Computed values

α-cristobalite SiO2(101) with 4.9 single silanols per nm², band of the Si-O stretch of OH bonded to Hf and Si (mixed with the torsion of OH bonded to Si; 2 modes per cell) at the reacting site before the step Hf-O-H* + GaMe3 → Hf-O-GaMe2* + CH4 (earlier: HfCl4 binds at O-H and loses Cl as HCl, then H2O replaces the grafted group's Cl with OH, releasing HCl (three times)), 1.6 nm² cell | PBEsol (remark: such values missed their lab check in r2SCAN+rVV10) | intensity-weighted harmonic frequency ΣI_iω_i/ΣI_i: 845 1/cm
amorphous In-Ga-Zn oxide (In:Ga:Zn = 2:1:2), Ga atom (bonded to 4 O; 3.57 Å from the defect) at an O vacancy holding one H (charge +1; as H on metal; the missing O was bonded to 2 In and 1 Zn; nearest metals In at 2.0 Å, Zn at 2.1 Å, In at 2.1 Å, Zn at 2.9 Å and Ga at 3.6 Å) | r2SCAN (remark: such values missed their lab check; a learned potential made the glass) | C_Q(⁷¹Ga): -18.2 MHz | ηQ: 0.73